Calculated properties

DFT (PBEsol) predicts that La2MnO4 (space group Fmmm) (remark: doubtful: it relaxed to a cell whose proportions differ from the given one's by over 8%) has a density of states within about 0.4 eV of the Fermi level of 0.293 states/eV per atom, a spin polarisation near the Fermi level of -55.55 % and a largest spin moment on one atom of 3.182 μB. r2SCAN meta-GGA gives FeAg₃F₇ (space group Cmmm, #65) a density of states within about 0.4 eV of the Fermi level of 0.360 states/eV per atom, a spin polarisation near the Fermi level of 55.41 % and a largest spin moment on one atom of 4.246 μB.